Crystal, Space group, Case, Theory, Remark, Result
AlH₂I(ads) → AlH₂(ads) + I(ads) on Al-terminated D023-ZrAl₃(110), -, -, RPBE//rev-vdW-DF2, this method puts whole depositions too far uphill, Δ_rE for separately adsorbed species 0.06 eV
NbB2, P6/mmm, "O trapped at a vacancy of B, O next to 1 B, including the vacancy's formation, O taken from H2O with release of H2, removed B referred to the pure element", r²SCAN+rVV10 on rescaled r²SCAN geometries, "not checked against measurements; the real crystal is probably full of vacancies, unlike this ideal one", E_sol (no ZPE) 3.27 eV; dissolution energy with r2SCAN zero-point correction 3.05 eV
diamond (C), -, "complex formed by a substitutional Ge atom and a substitutional O atom (Ge_C–O_C), charge -1, spin 1/2, about C1 symmetry, nucleus: C with 1 O at 1.31 Å and 3 C at 1.50 to 1.53 Å, 3.03 Å from the atom with the most spin", r²SCAN on HSE06 geometries, -, ∫(ρ↑ − ρ↓) dV over the atom's Voronoi cell 0.032 electrons
tetragonal TiPbO₃, -, Sc substituting for Pb (Sc_Pb), r²SCAN, -, "net atomic charge of Sc from Bader analysis, defect charge state +1 2.12 e"
the gas-phase reaction Mo(thd)3 + NH3 → Mo(NH2)(thd)2 + Hthd, -, "thd: 2,2,6,6-tetramethyl-3,5-heptanedionato", ωB97M-V, not checked against measurements; a lower saddle may have been missed; the barrier from the reactants' complex may be much higher, "enthalpy of activation at 298 K (one step, relative to separated reactants) 189.7 kJ mol⁻¹; ΔG^‡ at 298 K, 1 bar for one step, referenced to isolated reactants 247 kJ mol⁻¹; ΔG^‡ at 500 K, 1 bar for one step, referenced to isolated reactants 285 kJ mol⁻¹; ΔG^‡ at 700 K, 1 bar for one step, referenced to isolated reactants 323 kJ mol⁻¹; activation entropy at 298 K and 1 bar for a single step, relative to separated reactants -192 J/(mol K)"
amorphous Ga-Zn oxide (Ga:Zn = 5:1), -, "11 non-hydroxyl O atoms (those within 4 Å of the defect) at interstitial H (charge +1; as a hydroxyl; nearest metals Ga at 2.4 Å, Ga at 2.4 Å, Ga at 2.5 Å, Ga at 2.9 Å and Zn at 3.1 Å)", r²SCAN, "not checked against measurements; a learned potential made the glass; without the cell's charged background, about 0.2 eV higher per unit of positive charge", average initial-state O 1s BE shift vs. the same atoms in the defect-free cell 0.22 eV
the gas-phase protolysis Rh(cod)Cp + PH3 → Rh(PH2)(cod) + CpH, -, "cod: 1,5-cyclooctadiene", PBE0-D3(BJ)//ωB97X-D3(BJ), the same calculation in ωB97M-V missed its lab check on transition metals' reaction enthalpies, 298 K reaction enthalpy 140.7 kJ mol⁻¹
F dopant at the O site of amorphous In-Ga-O with cation ratio In:Ga = 3:1, -, "O site, d(O–In) = 2.13, 2.21, 2.31, 2.64 Å in the pristine structure", DD-PBE0, a learned potential made the glass; not checked against measurements; one site in one model, "Fermi level, counted upwards from the conduction band minimum, at which the ion takes two electrons and parts into a neutral O vacancy and a distant ion (charge +1) 1.14 eV"
tetragonal perovskite TiBaO₃, -, Nb substituting for Ba (Nb_Ba), HSE, the perfect host is probably unstable at 0 K, "shortest Nb–O bond length, q = +3 1.91 Å; magnitude of the Nb displacement from its lattice site for defect charge +3 1.01 Å; shortest Nb–O bond length, q = +2 1.96 Å; magnitude of the Nb displacement from its lattice site for defect charge +2 0.99 Å; shortest Nb–O bond length, q = +1 2.06 Å; magnitude of the Nb displacement from its lattice site for defect charge +1 0.93 Å"
2×1-reconstructed (100) face of germanium with one hydrogen atom chemisorbed on every dimer atom, -, "band of the antisymmetric Hf-N stretch of N bonded to two C and Hf (mixed with the N-C stretch of CH2 bonded to C and N; one mode per cell) at the reacting site after the step Ge-H* + Hf(NEtMe)4 → Ge-Hf(NEtMe)3* + HNEtMe, slab model with a cell area of 1.3 nm²", r²SCAN+rVV10, the product may have lower forms, "average interatomic distance in the bonds that stretch 2.006 Å; interatomic force constant along the bond axis, from the Cartesian Hessian 19.9 eV/Å²; band composition (share of the assigned motion) 39 %"
bare β-Ga₂O₃ (010) surface, -, "C atom (in C3H9Si; bonded to 3 H and Si; one of 3 alike) of reacted SiHMe3 (split into C3H9Si (on O) and H (on Ga)), at a coverage of 0.73/nm²", r²SCAN ΔSCF on r²SCAN+rVV10 geometries, "not checked against measurements; the surface is metastable, as it has a lower form; other products may be lower", core-level C 1s binding-energy shift (relative to C bonded to 3 H and Si in gaseous SiHMe3) -0.16 eV; initial-state part of the C 1s shift (relative to C bonded to 3 H and Si in gaseous SiHMe3) 0.78 eV; final-state (screening) part of the C 1s shift (relative to C bonded to 3 H and Si in gaseous SiHMe3) -0.94 eV
Cl at the (11-24)[1-100] symmetric tilt grain boundary of hcp Ru, -, 1 solute atom per 0.65 nm², RPBE, only its sign in r2SCAN was checked against measurements, "solute-induced change in the work of separation per solute atom in the Rice-Wang model, lowest-energy site on either fracture surface (negative = embrittling) -4.81 eV"
amorphous SiO₂ with 4.1 × 10¹⁴ OH groups/cm², -, "reaction O-H* + O-BH2* → (O)2BH* + H2 (later ligand exchange; following O-H* + BH3 → O-BH2* + H2; the grafted B is bonded to one O and one OH of the surface), computational cell spanning 1.45 nm^2", r²SCAN+rVV10, one patch of a glass that a learned potential made, "ZPE correction to the activation barrier -0.13 eV; ZPE correction to the reaction energy, to the separated products -0.27 eV"
6-layer stack of BN in Ab Bc Ca Bc Ca Ab stacking, -, "stacking listed bottom to top, anions in uppercase", HSE06 on r²SCAN+rVV10 geometries, not checked against measurements, calculated band gap 5.44 eV
initially clean InP(110) after adsorption of 2.7 I atoms per nm², -, in-plane supercell area: 1.47 nm2, RPBE//r²SCAN+rVV10, "a rebuilt layer, which a real surface needn't reach; r2SCAN+rVV10 missed its lab check on level shifts", "shift of the vacuum level from the unmodified surface, relative to the potential deep in the slab 0.69 eV"
α-GaN, -, "complex formed by Sc substituting for Ga and Zn substituting for Ga (Sc_Ga–Zn_Ga), charge 0, spin 1/2, about Cs symmetry, nucleus: Ga with 4 N at 1.94 to 1.95 Å, 4.43 Å from the atom with the most spin, mean of 2 alike", r²SCAN on HSE06 geometries, the isotropic part lacks core polarization; in a test radical the isotropic part was over 25% off the all-electron value, A_iso(⁶⁹Ga) -14.2 MHz; dipolar hyperfine coupling T(⁶⁹Ga) (A∥ = A_iso + 2T) 0.68 MHz
gas-phase dissociative ionization e⁻ + SbCl2(OtBu) → SbCl2 + OtBu⁺ (rearranged) + 2 e⁻, -, -, PBE0-D3(BJ)//ωB97X-D3(BJ), not checked against measurements, 0 K thermochemical limit for the reaction 8.88 eV
"one-third dissociated H₂S monolayer on zinc-blende ZnS(110) (one molecule per surface Zn, fragments SH and H)", -, "band of the S-H stretch of weakly hydrogen-bonded SH2 bonded to Zn (the highest in wavenumber of 3 such; one mode per cell) at the reacting site before the step S-H* + SiMe3(NMe2) → S-SiMe3* + HNMe2, slab model with a cell area of 1.2 nm²", r²SCAN+rVV10, -, harm. freq. 2445 cm^-1; vibrational wavenumber in the harmonic approximation with hydrogen exchanged for deuterium 1756 cm^-1
reaction Cu(cyclo[CH2CH2CHCHCH2CHCHCH])(hfac)* → Cu(hfac)* + cyclo[CH2CH2CHCHCH2CHCHCH]* on Al/Cu-terminated θ-CuAl2(101), -, hfac: hexafluoroacetylacetonate, RPBE//rev-vdW-DF2, a bond is so stretched that an adsorbate may be little more than its pieces, transition-state energy relative to the adsorbed reactant 0.10 eV
interstitial H near the interface of amorphous La2O3 on amorphous SiO2, -, "4.0 Å into the amorphous La2O3 from interface 1, bonded to 1 La + 1 O at charge +1, bonded to 3 La at charge -1", TASK, "one site in one model; a metastable level in HSE06; includes a wider rearrangement of the stack; the H stays a proton, with its electrons on the stack's own atoms; a charge may be bound only by the small cell; the same calculation in HSE06 missed its lab check", "trap energy E_T − E_V for the 0/-1 transition, with respect to the a-La₂O₃ valence band 1.63 eV"
GaAs, F-43m, "ordered alloy with Mn on 1 of 8 Ga sites, neutral Ga7MnAs8 cell of symmetry F-43m, in tension along [111], other stresses relaxed", GGA-PBEsol, -, true stress in tension at 1% strain 1.06 GPa; true stress in tension at 2.5% strain 2.54 GPa; true stress in tension at 5% strain 4.97 GPa; true stress in tension at 7.5% strain 7.23 GPa; true stress in tension at 10% strain 9.33 GPa; true stress in tension at 12.5% strain 11.1 GPa
layered hexagonal (held flat) GaN with Ca on 16.7% of the cation sites and Nb on 8.33% of the cation sites, -, "stress-free, one quasi-random Ga36Ca8Nb4N48 cell", HSE06 on r²SCAN+rVV10 geometries, this method missed its lab check, calculated band gap (counting any defect levels) 1.99 eV
an extra N atom in amorphous Ta50N32O18, -, mean over cells, r²SCAN, "not checked against measurements; a site's energy may be too low, if the glass itself settled; a most stable site has a host atom moved to another place, and a lower one may have been missed; a cell of the glass isn't fully settled; a learned potential made the glass", "ZPE correction to the solution energy at the lowest-energy site, relative to gaseous N₂ 0.02 eV"
amorphous 1:4:1 indium-gallium-zinc oxide, -, "O atom (bonded to 2 Ga and 1 Zn at 1.82 to 2.00 Å), quenched sample no. 3, free of defects", r²SCAN, such values missed their lab check; a learned potential made the glass, NQCC C_Q for ¹⁷O 5.87 MHz; asymmetry η_Q of the quadrupole coupling tensor 0.57